Calculated properties

According to PBEsol, the band of the umbrella of CH3 bonded to Si (3 modes per cell) at the reacting site before the step O-SiMe3* + MoO2Cl2 → O-MoO2Cl* + SiMe3Cl (earlier: SiMe3(NMe2) binds at O-H and loses NMe2 as HNMe2) on SiO₂(101) (α-cristobalite, 4.9 single silanols/nm²) (cell covering 1.6 square nanometres) (remark: not checked against measurements; rough, from few k-points) has an IR intensity per cell summed over both in-plane directions of 99 km/mol.